DFT results

When a Mn₁₂Sm₂P₇(213̄0) slab (space group P6̄) (terminated by Mn over MnP, Mn, P, Mn, MnP, Mn, Mn and SmMnP and, on the other side, terminated by Mn over SmP) is calculated with DFT (r2SCAN), the averaged surface energy E_surf is 1.51 J m-2 and the average tensile surface stress (τ11 + τ22)/2 is 0.1 N/m. We ran DFT (r2SCAN) on an Al₇GaN₈(001) slab (space group Cm) (terminated by GaAlN₂ over Al₂N₂ and, on the other side, terminated by Al₂N₂ over Al₂N₂ and Al₂N₂) and found that its averaged surface energy E_surf is 2.29 J m-2, its position of filled surface states above the valence band edge is 0.38 eV, its unoccupied surface-state depth (Ec − Ess) is 1.08 eV and its average tensile surface stress (τ11 + τ22)/2 is -1.8 N/m. We ran DFT (r2SCAN) on the (11-21) surface of LiErGe (space group P-62m) (ending in half a plane of Li over Ge and, on the other side, ending in half a plane of Li over 2 Ge) and found that its averaged surface energy E_surf is 1.21 J m-2 and its average tensile surface stress (τ11 + τ22)/2 is 0.1 N/m. When the (10-11) surface of Nb2Ru3Ge2 (space group R3m) (ending in half a plane of Ge over Ru, Nb, Ru, Ge and Ru and, on the other side, ending in half a plane of Ge over Nb) is calculated with DFT (r2SCAN), the averaged surface energy E_surf is 2.40 J m-2 and the average tensile surface stress (τ11 + τ22)/2 is 2.6 N/m. We ran DFT (r2SCAN) on a Sn₂Nb₃ZrC₂(0001) slab (space group P3m1) (terminated by Sn over Nb, C, Nb, Sn and Nb and, on the other side, terminated by Zr over C) and found that its averaged surface energy E_surf is 1.80 J m-2 and its average tensile surface stress (τ11 + τ22)/2 is 2.5 N/m. We ran DFT (r2SCAN) on an Au₄HfY(001) slab (space group P4/mmm) (terminated by Au over Hf and, on the other side, terminated by Au over Y) and found that its averaged surface energy E_surf is 1.59 J m-2 and its average tensile surface stress (τ11 + τ22)/2 is 2.1 N/m. We ran DFT (r2SCAN) on a Pt₂PbO₄(101̄) slab (space group P1̄) (terminated by O over O and 2 Pt and, on the other side, terminated by Pb over O) and found that its averaged surface energy E_surf is 1.13 J m-2 and its average tensile surface stress (τ11 + τ22)/2 is 0.6 N/m. When a CsCl-type RhY(111) slab (terminated by Rh over Y and, on the other side, terminated by Y over Rh) is calculated with DFT (r2SCAN), the averaged surface energy E_surf is 1.58 J m-2 and the average tensile surface stress (τ11 + τ22)/2 is 2.2 N/m. We ran DFT (r2SCAN) on the (111) surface of FeRh2S4 (space group Fd-3m) (ending in Rh over Fe and, on the other side, ending in Fe over 3 S) and found that its averaged surface energy E_surf is 1.00 J m-2 and its average tensile surface stress (τ11 + τ22)/2 is -0.1 N/m. We ran DFT (r2SCAN) on the (11-20) surface of Fe3AlC (space group R-3m) (ending in 2 Fe over FeAlC and, on the other side, ending in FeAlC over 2 Fe) and found that its averaged surface energy E_surf is 2.43 J m-2 and its average tensile surface stress (τ11 + τ22)/2 is 1.2 N/m. When the (101) surface of YCr2Si2 (space group I4/mmm) (ending in Cr over Si and, on the other side, ending in Y over Cr) is calculated with DFT (r2SCAN), the averaged surface energy E_surf is 1.98 J m-2 and the average tensile surface stress (τ11 + τ22)/2 is -0.1 N/m. When the (211) surface of RhP3 (space group Im-3) (ending in 2 Rh over P and, on the other side, ending in P over P, P and P) is calculated with DFT (r2SCAN), the averaged surface energy E_surf is 1.64 J m-2 and the average tensile surface stress (τ11 + τ22)/2 is 0.3 N/m. We ran DFT (r2SCAN) on a tetragonal copper cadmium germanium selenide(101) slab (terminated by half a layer of Cd over Se) and found that its averaged surface energy E_surf is 0.49 J m-2 and its average tensile surface stress (τ11 + τ22)/2 is -0.2 N/m. When a Sn₂Ni₂La(001) slab (space group P4/nmm) (terminated by Ni over 2 Sn and, on the other side, terminated by La over Sn) is calculated with DFT (r2SCAN), the averaged surface energy E_surf is 1.26 J m-2 and the average tensile surface stress (τ11 + τ22)/2 is -0.2 N/m. When a Cu₃AsS₄(110) slab (space group P4̄3m) (terminated by CuAsS₂ over Cu₂S₂ and, on the other side, terminated by Cu₂S₂ over CuAsS₂) is calculated with DFT (r2SCAN), the averaged surface energy E_surf is 0.33 J m-2 and the average tensile surface stress (τ11 + τ22)/2 is 0.6 N/m. We ran DFT (r2SCAN) on a (100)-oriented surface of Lu₃Al₅O₁₂ (LuAG) (space group Ia3̄d) (terminated by half a layer of LuAl over 2 O) and found that its averaged surface energy E_surf is 1.96 J m-2, its position of filled surface states above the valence band edge is 1.54 eV, its unoccupied surface-state depth (Ec − Ess) is 1.41 eV and its average tensile surface stress (τ11 + τ22)/2 is 1.6 N/m.